Task: estimate the r²SCAN+rVV10 result for CuHg2BSe4 (space group I-4).
Answer: heat of formation -0.20 eV/atom

Q: What does r²SCAN+U give for inverse spinel nickel gallate (space group Imma)?
A: The maximum local magnetic moment is 1.69 Bohr magnetons, the volume magnetization μ_0M is 0.00 T and the FM stabilisation energy against the most favourable competing order is -6 meV per magnetic atom.